First-principles data

Calculations on arsenic on the oxygen site (As_O) (next to 5 Li and 1 Nb) in cation-ordered rock-salt lithium orthoniobate (1 in 16) with LDA yield a net spin moment of the cell of 0.999 μB and a largest spin moment on one atom of 0.335 μB.